Calculated properties

r2SCAN+rVV10 predicts that a 2D slab of rhombohedral yttrium monochloride (R-3m) (number of layers: 1) (remark: doubtful: it includes the strain energy of another functional's geometry) has a formation energy of -1.7 eV per atom.